[HSE06 on r²SCAN geometries] amorphous InGaZnO4, O atom (bonded to 2 In and 2 Ga; 3.99 Å from the defect) at an O vacancy holding two H (charge +2; as one H on metal and a hydroxyl; the missing O was bonded to 2 In and 1 Zn; nearest metals In at 2.0 Å, In at 2.3 Å, Zn at 2.7 Å, Ga at 3.4 Å and Ga at 3.6 Å) (remark: such values missed their lab check; a learned potential made the glass; the structure isn't a minimum in HSE06): quadrupole coupling C_Q of ¹⁷O = -1.77 MHz